| Crystal | Space group | System | Theory | Remark | Result |
|---|---|---|---|---|---|
| tetragonal BaTiO3 | No. 99 | Mo_Ba | r²SCAN with HSE06 band edges | the perfect host is probably unstable at 0 K; less sure for a partly filled d or f shell; the host's gap is unsure | transition level above valence band (+2/+1) 2.65 eV; transition level below conduction band (+2/+1) 0.65 eV |
| the aqueous reaction Si(OH)2(OSiH3)(CH2NH2) + H2O → Si(OH)3(CH2NH2) + SiH3(OH) | - | undissociated molecules at 1 mol/L in pure water, no explicit solvent | ωB97M-V/SMD//B3LYP-D4 | checked against only a few measurements | Gibbs energy of reaction at 25 °C 6.6 kJ/mol; electronic energy of reaction 21.1 kJ/mol |
| deposition reaction Mo(PF3)6 + 2 SiCl4 + 4 H2 → MoSi2 + 6 PF3 + 8 HCl (solid MoSi2, all other species gaseous) | - | - | RPBE//rev-vdW-DF2 | this method missed its lab check, putting depositions too far uphill | reaction free energy with each gas at 1 bar (200 °C) -0.04 eV; reaction free energy with each gas at 1 bar (300 °C) -1.20 eV; reaction free energy with each gas at 1 bar (400 °C) -2.35 eV |
| shorted MIM capacitor with a wurtzite Al0.67Sc0.33N(0001) dielectric and Mo(110) electrodes | - | 8 cation planes thick, ordered alloy with zigzag chains of the rarer cation, bcc Mo strained to fit the film, single domain, with Si in place of all the outermost cations at its top interface, polarized toward the top interface | RPBE on r²SCAN+rVV10 geometries | not checked against measurements | shift of the top interface's electron barrier from the stoichiometric interface's 0.56 eV |
| amorphous In-Zn oxide (In:Zn = 1:3) | - | O atom (bonded to 1 In and 3 Zn; 3.63 Å from the defect) at interstitial H (charge -1; as H on metal; nearest metals Zn at 1.6 Å, Zn at 1.7 Å, In at 3.0 Å, Zn at 3.0 Å and In at 3.1 Å) | r2SCAN | such values missed their lab check; a learned potential made the glass; the structure isn't a minimum in HSE06; usually not the lowest form at this charge | quadrupole coupling C_Q of ¹⁷O 1.72 MHz; field-gradient asymmetry η 0.82 |
| reaction iPr-dad* + O* → CH3CH(CH3)NCHCHNC(CH3)CH3* + OH* on Ni(111) | - | iPr-dad: 1,4-diisopropyl-1,4-diazabutadiene | harmonic transition-state theory on optB88-vdW//rev-vdW-DF2 | the same calculation in rev-vdW-DF2 missed its lab check on barriers | log10 of the forward rate constant in s⁻¹ (200 °C, per site at unit coverages) 3.6; log10 of the forward rate constant in s⁻¹ (300 °C, per site at unit coverages) 5.3; log10 of the forward rate constant in s⁻¹ (400 °C, per site at unit coverages) 6.5; log10 of the backward rate constant in s⁻¹ (300 °C, per site at unit coverages) 4.4 |
| CH3CH2OH(ads) → CH2CH2OH(ads) + H(ads) on Mo(110) at a N(CH3)2 precoverage of 4.5 nm⁻² | - | slab area 1.12 × 10⁻¹⁴ cm² per cell | r²SCAN+rVV10//rev-vdW-DF2 | not checked against measurements; the layer rearranges into a higher form than its reference, and a lower one may exist | reaction energy (each species adsorbed separately) -0.33 eV |
| a bilayer of boron phosphide on MoSSe (S-Mo-Se from the bottom) in AbA Ca stacking | - | sites lettered from the bottom, anions in capitals, strained to a common lattice | rev-vdW-DF2 | not checked against measurements | valence band maximum relative to the vacuum above -5.202 eV; conduction band minimum relative to the vacuum above -4.389 eV |
| monoclinic HfO2(010) between TiN(001) electrodes | - | O atom (bonded to 1 Al at 1.77 Å, 1 Hf at 1.99 Å and 1 Ti at 2.04 Å; bonded to the added Al; 2.0 Å into the monoclinic HfO2(010) from the electrode's outer plane) at Al on Hf's site (3.3 Å into the monoclinic HfO2(010) from the electrode's outer plane) in a stack | LAK ΔSCF on r²SCAN geometries | atoms' shifts narrowly missed their lab check; one small model of the interface; the stack has a lower, rebuilt form; the oxide's binding energies are probably too high | core-level O 1s binding energy (from the Fermi level, calibrated to one measured line) 530.80 eV |
| Sn at an Pd site in a-Pd80Si20 | - | average over sites | r2SCAN | not checked against measurements; a learned potential made the glass; some hops differ from the host atom's; sites were chosen for an easy hop of the host's atom | binding energy to a neighbouring Pd vacancy (positive if they attract) 0.26 eV |
| Ga1 In1 O4 Zn1 | No. 10 | vanadium-for-gallium substitution, Ga and Zn ordered in rows, charge 0, spin 1, about Cs symmetry, nucleus: Ga with 5 O at 1.87 to 2.17 Å, 3.32 Å from the atom with the most spin, mean of 2 alike | r²SCAN on HSE06 geometries | the isotropic part lacks core polarization; in a test radical the isotropic part was over 25% off the all-electron value | isotropic ⁶⁹Ga hyperfine coupling a 13.1 MHz; axial ⁶⁹Ga hyperfine coupling b (A∥ = a + 2b) 0.62 MHz |
| monoclinic Ga2O3 | - | (Ti_Ga–Ge_Ga) defect complex, charge +1, spin 1/2, on the Ga site with 4 O at a mean 1.84 Å and the Ga site with 6 O at a mean 2.00 Å, about C1 symmetry, nucleus: Ti with 6 O at 1.96 to 2.13 Å, part of the defect and with the most spin | DD-PBE0 on HSE06 geometries | transition-metal guests' couplings missed their lab check; the orbital term is left out, and may be large | axial ⁴⁷Ti hyperfine coupling b (A∥ = a + 2b) 17.7 MHz |
| wurtzite AlN with Zn on 16.7% of the cation sites and Zr on 16.7% of the cation sites | - | (0001) film at -3% biaxial strain, one quasi-random Al32Zn8Zr8N48 cell, uniform polarization reversal through the layered hexagonal structure | r2SCAN | the same calculation in r2SCAN+rVV10 missed its lab check; real films switch at far lower fields | intrinsic coercive field from the path's steepest slope (forward) 44.0 MV/cm; intrinsic coercive field from the path's steepest slope (backward) 43.0 MV/cm |
| calcium and silicon co-doped Al0.75Sc0.25N, rocksalt phase, at 4.17% and 4.17% of the cation sites, respectively | - | relaxed lattice parameters and positions (zero stress), one Al32Sc12Si2Ca2N48 SQS, no configurational averaging | r²SCAN+rVV10 | - | mean Bader charge of Al 2.52 e; mean Bader charge of Sc 1.89 e; mean Bader charge of Ca 1.36 e; mean Bader charge of Si 3.08 e; mean Bader charge of N -2.34 e |
| Mo3 Si1 | No. 223 | Ni impurity, rich limits from the elemental reference phases or the onset of spontaneous vacancy formation, neglecting secondary compound phases | PBEsol on r²SCAN geometries | not checked against measurements | equilibrium activation energy of diffusion as an interstitial, from its most stable site (Mo-rich) 5.40 eV; equilibrium activation energy of diffusion as an interstitial, from its most stable site (Si-rich) 4.42 eV |
| CH3OH* decomposition to CH2OH* + H* over Rh(211) in the presence of coadsorbed ethylcyclopentadienyl (EtCp) at 1.7 nm⁻² | - | slab area 1.78 × 10⁻¹⁴ cm² per cell | harmonic transition-state theory on rev-vdW-DF2 | this method missed its lab check on clean surfaces' barriers; any barrier to entering the layer is left out | log10 of the reaction probability per collision from the gas (300 °C, if the layer doesn't block it) -1.5 |